Computed values

compound	symmetry	system	functional	remark	result
ZnInGaO4	R3m, no. 160	Be replacing Ga, ordered structure, charge state +1, phonon-carrier scattering neglected, defect concentration 1×10²⁰ cm⁻³, directionally averaged	PBEsol (partly with r²SCAN force constants) + T-matrix and Boltzmann transport	the same calculation in r2SCAN missed its lab check on dopants that give free carriers; the defect's scattering is probably a little low; the real, disordered material conducts heat much less well; probably a little high, from the phonon mesh	reduction of the lattice thermal conductivity at 300 K 24 %; added thermal resistivity at 300 K 14 m K/kW
bixbyite In2O3	-	Se replacing O, spin state with total moment 1 μB for defect charge +3 and 0 μB for defect charge +2, metastable form of the defect at charge +3	DD-r²SCAN	it has rearranged away from the named sites; one charge is never the lowest (negative U)	mass-weighted displacement ΔQ between the charge states (+3/+2) 2.87 amu^½ Å; largest displacement of an atom between the charge states (+3/+2) 0.21 Å
carbon-doped oxide (SiCOH) with one CH3 for every three Si (amorphous Si30C10O55H30 model)	-	reaction Si-O + CH3OH → Si-OCH3 + H-O of one molecule with one Si-O bond, prior to exposure to the molecule, single site chosen for low TS energy: bond length 1.63 Å, attacked Si bound to 4 O, leaving O bound to 2 Si at 126° to the bond	r²SCAN+rVV10	the glass is a bond-switching model	Bader charge of the attacked Si 3.26 e; Bader charge of the leaving O -1.63 e
amorphous multicomponent oxide with In, Ga and Zn cations in a mole ratio of 3:2:1	-	O atom (bonded to 2 In and 1 Ga; 3.87 Å from the defect) at interstitial H (charge +1; as a hydroxyl; nearest metals In at 2.6 Å, In at 2.6 Å, Ga at 2.6 Å, Ga at 2.7 Å and In at 3.0 Å)	LAK on r²SCAN geometries	such values missed their lab check; a learned potential made the glass	quadrupole coupling C_Q of ¹⁷O 4.83 MHz
Al(CH3CH(CH2)CH3)2(acac) adsorbed on Al-terminated NiAl(100)	-	acac: acetylacetonate	r²SCAN+rVV10//rev-vdW-DF2	the same calculation in rev-vdW-DF2 missed its lab check on binding energies	harmonic free energy of adsorption at 10 Pa (200 °C) -2.14 eV; harmonic free energy of adsorption at 10 Pa (300 °C) -1.79 eV; harmonic free energy of adsorption at 10 Pa (400 °C) -1.44 eV
Ni(tmeda)Cl2 + F → Ni(CH3N(CH2)CH2CH2N(CH3)CH3)Cl2 + HF in the gas phase	-	tmeda: tetramethylethylenediamine	transition-state theory with Eckart tunneling on ωB97M-V//ωB97X-D3(BJ)	not checked against measurements; in ωB97M-V at 300 °C it's limited by collisions, so only an upper bound; spin-contaminated; part of the path wasn't followed, so the barrier may be higher; overstated, as the saddle lies below the reactants	log10 of the reaction probability per collision (100 °C, high-pressure limit) 0.0; log10 of the reaction probability per collision (200 °C, high-pressure limit) 0.0; log10 of the reaction probability per collision (300 °C, high-pressure limit) -0.1; log10 of the reaction probability per collision (400 °C, high-pressure limit) -0.4
C	Fd-3m	S on C's site next to interstitial H, charge 0, spin 1/2, about Cs symmetry, nucleus: C with 3 C at 1.51 to 1.54 Å and 1 S at 1.78 Å, 1.78 Å from the atom with the most spin	HSE06	-	principal ¹³C hyperfine value (smallest in size) 137 MHz; principal ¹³C hyperfine value (middle in size) 138 MHz; principal ¹³C hyperfine value (largest in size) 167 MHz; core-polarization part of the isotropic ¹³C hyperfine coupling -8.55 MHz
amorphous ternary oxide containing indium and zinc in a mole ratio of 2 to 1	-	In atom (neighbours O at 2.12, 2.13, 2.14 and 2.14 Å; H at 1.87 Å; nearest metal In at 3.13 Å; 1.87 Å from the defect) at interstitial H (charge -1; as H on metal; nearest metals In at 1.9 Å, In at 2.0 Å, Zn at 2.5 Å, Zn at 2.8 Å and In at 3.0 Å)	HSE06 on r²SCAN geometries	such values missed their lab check, which had only other elements; a learned potential made the glass; usually not the lowest form at this charge	quadrupole coupling C_Q of ¹¹⁵In 174 MHz; field-gradient asymmetry η 0.86
I/Rh(111) with 8.0 I atoms nm⁻² adsorbed on the originally clean surface	-	A = 0.75 nm² per surface cell	RPBE//r²SCAN+rVV10	r2SCAN+rVV10 missed its lab check on level shifts; r2SCAN+rVV10's magnetism here may be an artefact	work function 4.16 eV; change in work function from the unmodified surface -0.83 eV
SiC (polytype 3C, space group F-43m, dopant In, C-site dopant occupancy 3.7%, concentration 1.8×10²¹ cm⁻³)	-	without spin-orbit coupling, periodic arrangement of neutral dopant atoms, undoped bulk r2SCAN cell dimensions	HSE06 on r²SCAN geometries	not checked against measurements; dopant states pin the Fermi level, so the carrier count is an estimate	shift on doping of the second-lowest level into which the valence band edge splits (majority spin) 1.946 eV
amorphous ternary oxide containing gallium and zinc in a mole ratio of 1 to 1	-	O atom (neighbours Ga at 1.89 Å (which has 4 O), Ga at 1.97 Å (4 O), Zn at 1.97 Å (4 O), Zn at 2.29 Å (4 O); 2.53 Å from the defect) at an O vacancy holding one H (charge +1; as H on metal; the missing O was bonded to 1 Ga and 3 Zn; nearest metals Zn at 1.7 Å, Zn at 2.0 Å, Ga at 2.1 Å, Zn at 2.9 Å and Ga at 3.4 Å)	HSE06 on r²SCAN geometries	such values missed their lab check; a learned potential made the glass; the sign means little, as η is near 1	quadrupole coupling C_Q of ¹⁷O -2.34 MHz; field-gradient asymmetry η 0.92
alpha-Al2O3	-	Zn replacing Al neighboring Hf replacing Al, charge +1, spin 1/2, about C1 symmetry, nucleus: Hf with 6 O at 1.99 to 2.09 Å, part of the defect, 3.98 Å from the atom with the most spin	DD-PBE0 on HSE06 geometries	HSE06, which gave the structure, may spread the hole too far; the isotropic part lacks core polarization	isotropic ¹⁷⁷Hf hyperfine coupling a -3.27 MHz; axial ¹⁷⁷Hf hyperfine coupling b (A∥ = a + 2b) 0.09 MHz
AlN	-	Mg replacing Al neighboring B replacing Al, charge 0, spin 1/2, about Cs symmetry, nucleus: N with 4 Al at 1.88 to 1.89 Å, 2.9 Å from the atom with the most spin, mean of 2 alike	r²SCAN on HSE06 geometries	-	quadrupole coupling eQVzz/h of ¹⁴N -0.17 MHz; net spin on the atom (in its Voronoi cell) 0.043 electrons
amorphous ternary oxide containing indium and gallium in a mole ratio of 1 to 1	-	In atom (bonded to 6 O; 2.66 Å from the defect) at interstitial H (charge +1; as a hydroxyl; nearest metals In at 2.5 Å, In at 2.6 Å, In at 2.7 Å, Ga at 2.8 Å and Ga at 2.8 Å)	LAK on r²SCAN geometries	such values missed their lab check, which had only other elements; a learned potential made the glass; includes a lasting rearrangement of the glass	quadrupole coupling C_Q of ¹¹⁵In -148 MHz
fluorinated β-Ga2O3(010), with 2.9 terminal F and 8.7 bridging F per nm²	-	Hf atom (in Cl3Hf; bonded to 3 Cl, and to 3 F of the surface) of reacted HfCl4 (split into Cl3Hf (on F and Ga) and Cl (on Ga)), coverage 0.73 per nm²	HSE06 ΔSCF on r²SCAN+rVV10 geometries	not checked against measurements; the surface is metastable, as it has a lower form; other products may be lower; less sure for a transition metal in a compound	core-level Hf 4f7/2 binding-energy shift (relative to Hf bonded to 4 Cl in gaseous HfCl4) 0.03 eV
amorphous multicomponent oxide with In, Ga and Zn cations in a mole ratio of 3:1:2	-	O atom (bonded to 1 In, 1 Ga and 2 Zn; 3.33 Å from the defect) at an O vacancy (charge 0; the missing O was bonded to 1 In and 2 Zn; nearest metals Zn at 1.7 Å, Zn at 1.8 Å, In at 1.8 Å, In at 3.2 Å and Ga at 3.5 Å)	r2SCAN	not checked against measurements; a learned potential made the glass; with the core hole its sign may differ	initial-state O 1s binding-energy shift (relative to its element's mean in the defect-free film) 0.48 eV; initial-state O 1s binding-energy shift (relative to the same atom without the defect) 0.05 eV
isolated titanium adatom on the (111) surface of gold subjected to 1.5% tensile biaxial strain	-	-	RPBE	not checked against measurements	hopping diffusion barrier in the easiest direction 0.071 eV; barrier for exchange with a surface atom 0.075 eV
interstitial Ru in amorphous ZrSiO4	-	charge +4, Fermi level at the gap centre, ⟨lowest-energy site⟩ averaged over the simulation cells	r2SCAN	not checked against measurements; a learned potential made the glass	solution energy (against bulk Ru) 4.59 eV; solution energy (against a free Ru atom) -1.68 eV
gaseous 2-C5F8	-	name: octafluoro-2-pentyne	G0W0@ωB97X-D3(BJ)//ωB97X-D3(BJ)	not checked against measurements	binding energy of occupied level 8 (counted from the highest, with levels of like energy grouped) 20.1 eV; binding energy of occupied level 9 (counted from the highest, with levels of like energy grouped) 20.4 eV; binding energy of occupied level 10 (counted from the highest, with levels of like energy grouped) 21.2 eV; binding energy of occupied level 11 (counted from the highest, with levels of like energy grouped) 21.5 eV; binding energy of occupied level 12 (counted from the highest, with levels of like energy grouped) 22.0 eV; binding energy of occupied level 13 (counted from the highest, with levels of like energy grouped) 23.7 eV
tantalum-doped TiO2 in the anatase (I41/amd) structure (Ta on 1.56% of Ti sites, 4.6×10²⁰ Ta atoms per cm³)	-	without spin-orbit coupling, periodic arrangement of neutral dopant atoms, undoped bulk r2SCAN cell dimensions	r2SCAN	not checked against measurements	shift of the valence band edge on doping (aligned at the host's cores) -0.025 eV; spectral weight kept by the valence band edge 100 %; share of the valence band edge on Ta 0.0 %; shift of the conduction band edge on doping (aligned at the host's cores) 0.009 eV; spectral weight kept by the conduction band edge 100 %; share of the conduction band edge on Ta 0.6 %
amorphous In-Ga-Zn oxide (In:Ga:Zn = 2:3:1)	-	Ga atom (with a share of the trapped electrons; neighbours O at 1.87, 1.87 and 1.88 Å; nearest metal In at 2.66 Å; 1.64 Å from the defect) at an O vacancy (charge 0; the missing O was bonded to 2 In and 2 Ga; nearest metals Ga at 1.6 Å, In at 1.8 Å, In at 2.5 Å, Ga at 2.8 Å and Zn at 2.9 Å)	r2SCAN	not checked against measurements; a learned potential made the glass; with the core hole its sign may differ	initial-state Ga 1s binding-energy shift (relative to its element's mean in the defect-free film) 0.34 eV; initial-state Ga 1s binding-energy shift (relative to the same atom without the defect) 0.53 eV
gaseous GeCl3(O2CH)	-	name: trichloro(formato)germane	G0W0@ωB97X-D3(BJ)//ωB97X-D3(BJ)	not checked against measurements	binding energy of occupied level 13 (counted from the highest, with levels of like energy grouped) 21.9 eV; binding energy of occupied level 14 (counted from the highest, with levels of like energy grouped) 25.6 eV; binding energy of occupied level 15 (counted from the highest, with levels of like energy grouped) 26.9 eV; binding energy of occupied level 16 (counted from the highest, with levels of like energy grouped) 31.8 eV; binding energy of occupied level 17 (counted from the highest, with levels of like energy grouped) 34.4 eV
(Li, Ga)-codoped w-ZnO with Li on 16.7% and Ga on 16.7% of cation sites	-	zero stress, one Zn32Li8Ga8O48 special quasirandom structure (SQS), single-domain	r2SCAN	the same calculation in r2SCAN+rVV10 missed its lab check	piezoelectric constant d33 12.4 pm/V; piezoelectric constant d31 -5.8 pm/V; piezoelectric constant d15 -12.1 pm/V; piezoelectric constant d33,f of a clamped film (along c) 6.94 pm/V
layered hexagonal (held flat) AlN with Mg on 16.7% of the cation sites and Si on 16.7% of the cation sites	-	clamped to the wurtzite phase's (0001) plane at -2% biaxial strain, one quasi-random Al32Mg8Si8N48 cell	r²SCAN+rVV10	not checked against measurements	lattice constant a 3.054 Å; lattice constant c 4.694 Å
WC	P-6m2, no. 187	V_W–F complex, F uptake from HF with H2 evolution, at a site bordered by 2 W and 6 C, counting the cost of creating the vacancy by moving one W to its elemental phase	RPBE on rescaled r²SCAN geometries	not checked against measurements	solution energy (without zero-point energy) 8.21 eV; solution energy (with zero-point energy from r2SCAN) 8.19 eV
amorphous ternary oxide containing indium and gallium in a mole ratio of 1 to 5	-	Ga atom (bonded to 5 O; 3.52 Å from the defect) at an O vacancy (charge 0; the missing O was bonded to 3 Ga; nearest metals Ga at 1.7 Å, Ga at 2.2 Å, Ga at 2.2 Å, Ga at 3.4 Å and Ga at 3.5 Å)	HSE06 on r²SCAN geometries	such values missed their lab check; a learned potential made the glass; includes a lasting rearrangement of the glass	quadrupole coupling C_Q of ⁷¹Ga 12.8 MHz
clean (111) surface of copper	-	gain peak (mostly the wag of CH2 bonded to C and S) in the infrared difference spectrum (after less before, reacting groups only, field normal to the surface, 20 cm-1 line width) of the step EtSH → SEt* + H* (EtSH dissociates at a bond to H), A_cell = 0.9 nm²	r²SCAN+rVV10	not checked against measurements; the product may have lower forms	infrared intensity gained (per cell, as that of one line of the same height) 11 km/mol
gas-phase oxidative addition Ru(cymene) + CH3OH → RuH(cymene)(CH3O)	-	cymene: p-cymene	PW6B95-D3(BJ)//ωB97X-D3(BJ) (ωB97X-V for some structures)	the same calculation in ωB97M-V missed its lab check on transition metals' reaction enthalpies	reaction enthalpy at 298 K -156.9 kJ/mol
reaction Hf(NH2)(Cp)* + H* → Hf(NH2)* + CpH* on Hf/N-terminated HfN(100)	-	-	harmonic transition-state theory on optB88-vdW//rev-vdW-DF2	the same calculation in rev-vdW-DF2 missed its lab check on barriers; close to its periodic image, so may depend on the cell's size; a lower minimum lies just before the saddle; only an estimate, as no saddle converged	log10 of the forward rate constant in s⁻¹ (200 °C, per site at unit coverages) -9.9; log10 of the forward rate constant in s⁻¹ (300 °C, per site at unit coverages) -6.0; log10 of the forward rate constant in s⁻¹ (400 °C, per site at unit coverages) -3.3
interstitial H in amorphous In-Ga-Sn-Zn oxide (In:Ga:Sn:Zn = 2:1:1:2)	-	charge -1, as a hydroxyl whose O is bonded to Sn at 2.13 Å, In at 2.24 Å, In at 2.57 Å, with the next O 1.67 Å from H	r2SCAN	a learned potential made the glass; this method's wavenumbers just missed their lab check	harmonic O-H stretch wavenumber 2943 cm-1; O-H bond length 1.004 Å; Bader charge of H 0.61 e
SiH3N(CH3)2 on δ-Ni2Si(100) in the b < a < c setting, Ni-terminated, precovered with Si (13.4 nm⁻²)	-	lateral cell area: 1.05 nm²	RPBE//rev-vdW-DF2	the same calculation in rev-vdW-DF2 missed its lab check on clean surfaces; the surface itself rearranges; an adsorbed state may be short-lived; it may split as it lands; the clean surface was searched harder than the layer; it binds differently on the clean surface	change in adsorption energy from the clean surface (positive if weaker) 1.27 eV
hydrolytic splitting of the Ge–Ge bond of the Ge model cluster Ge(OH)3-GeH3 in water with the help of NH3	-	3 additional explicit H₂O, etchant at 1 mol L⁻¹, associative reaction path	LC-ωPBE-D3(BJ)/SMD//B3LYP-D4	this method missed its lab check	Gibbs energy of the product complex relative to the separated reactants (25 °C) 31.5 kJ/mol